DFT results

CaCr2Se4 [P2/m] was studied in r²SCAN, where its a-axis lattice constant equals 6.394 Å, its length of lattice vector b equals 3.782 Å and its c-axis lattice parameter equals 6.950 Å.
Within HSE06, Au3Sb2(010) surface [Pbam] (t_film = 4.2 Å) (remark: doubtful) is found to have a vacuum work function of 4.74 eV.
Within HSEsol, a neutral niobium monovacancy (site 1 of 2) in Nb4ZnAlC2 [P-6m2] (32-atom supercell) is found to have a mean density of states in a window of roughly ±0.4 eV centred on E_F of 0.324 states/eV per atom.
Within HISS+SOC, TaNb2(001) surface [I4/mmm] (t_film = 19.7 Å) is found to have a calculated energy band gap of 0.00 eV.
Within r2SCAN+rVV10, a substitutional ruthenium impurity at the iron site in LiFeSn2O6 [C2/c] (1 in every 4 substituted) (remark: not the ground state; doubtful: it includes the strain energy of another functional's geometry) is found to have a substitution energy of 2.41 eV.
Within HSE06, the (010) surface of Nb2Te3 [P21/m] (3.6 Å film) (remark: doubtful: this k-mesh is coarse for a metal) is found to have an IP of 4.87 eV.
Within PBEsol, Fe3Co2Ni(11-20) surface [P3m1] (t_film = 3.7 Å) (remark: not the ground state) is found to have a vacuum work function of 4.33 eV.
Within PBEsol, a substitutional ruthenium impurity at the cobalt site (site 1 of 2) in Fe5Co3 [P4/mmm] (1 in every 12 substituted) is found to have an a-axis lattice constant of 5.634 Å, a c-axis lattice parameter of 2.810 Å, a doped-site bond distance d_avg, averaged over the 8 nearest neighbours of 2.475 Å and a volumetric strain based on volume per atom of 1.149 %.